A neutral sulfur monovacancy (V_S) in rhombohedral CdIn4Bi4S [R3m, no. 160] was studied in r²SCAN+rVV10, where its M_tot(with vacancy) − M_tot(pristine) equals 0.00 Bohr magnetons.
A neutral oxygen monovacancy (V_O) in cubic K3BiO3 [I-43m, no. 217] was studied in r2SCAN, where its M_tot(with vacancy) − M_tot(pristine) equals 0.00 Bohr magnetons.